First-principles data

| compound | space group | system | theory | remark | result |
|---|---|---|---|---|---|
| CHf | P63mc | neutral v_C center (site 2 of 2), 32-atom supercell | DFT-PBEsol | doubtful: the moment doesn't fit the electron count, so bands are partly filled on this k-mesh | M_tot per cell 0.595 Bohr magnetons; largest local magnetic moment (spin contribution) 0.038 Bohr magnetons |
| Hf3N4O6Ti3 | Amm2 | Cl_O center (next to 4 Ti), 8.33% Cl doping | DFT-r2SCAN | - | M_tot per cell 1 Bohr magnetons; largest local magnetic moment (spin contribution) 0.424 Bohr magnetons |
| As3Ga2In2Sb | R3m | Fe_Ga center (site 2 of 2), 1 in every 8 substituted | DFT-PBEsol | doubtful: the moment doesn't fit the electron count, so bands are partly filled on this k-mesh | M_tot per cell 3.297 Bohr magnetons; largest local magnetic moment (spin contribution) 2.794 Bohr magnetons |
| rutile O2Sn | P42/mnm | neutral F_i center, 24-atom supercell | WC | - | M_tot per cell 1 Bohr magnetons; largest local magnetic moment (spin contribution) 0.340 Bohr magnetons |
| K6Si2O7 | P21/c | N substituting for O (site 3 of 4), 1 in 14 | r2SCAN+D3(BJ) | - | M_tot per cell 1 Bohr magnetons; largest local magnetic moment (spin contribution) 0.522 Bohr magnetons |
| BCa3N3 | P4/mmm | Si_N center (next to 1 B), 1 in every 12 substituted | DFT (LDA) | doubtful | M_tot per cell 0.224 Bohr magnetons; largest local magnetic moment (spin contribution) 0.092 Bohr magnetons |
| diamond cubic Si | Fd-3m | neutral v_Si center, 32-atom supercell | DFT-r2SCAN | doubtful | M_tot per cell 2 Bohr magnetons |
| ordered Hg0.5Cd0.5S | Cm | Cu_Cd center (site 2 of 3), 1 in every 9 substituted | DFT-PBE | doubtful | M_tot per cell 0.252 Bohr magnetons; largest local magnetic moment (spin contribution) 0.088 Bohr magnetons |
| AlB5N6 | Cm | neutral v_N center (site 1 of 6), 36-atom supercell | DFT (LDA) | - | M_tot per cell 1 Bohr magnetons; largest local magnetic moment (spin contribution) 0.189 Bohr magnetons |
| ilmenite-type MgMnO3 | - | Ga_Mg center, 1 in every 8 substituted | DFT-PBEsol | - | M_tot per cell 0.958 Bohr magnetons; largest local magnetic moment (spin contribution) 2.778 Bohr magnetons |
| O6Pb2TiZr | I4mm | Br_O center (site 2 of 3), 1 in every 18 substituted | DFT-PBEsol | doubtful | M_tot per cell 0.022 Bohr magnetons; largest local magnetic moment (spin contribution) 0.247 Bohr magnetons |
| ordered Ge1.5Si1.5N4 | P-6 | C_N center (next to 3 Si), 12.5% C doping | DFT-PBE | doubtful | M_tot per cell 0.111 Bohr magnetons; largest local magnetic moment (spin contribution) 0.047 Bohr magnetons |